Cu₇Ag (Cmmm, #65) / r²SCAN / redness (a*): 0.00
Sr₅In₃ (I4/mcm, #140) / r²SCAN / L* value: 83 / redness (a*): -9 / b* value: 12 / chroma C*: 15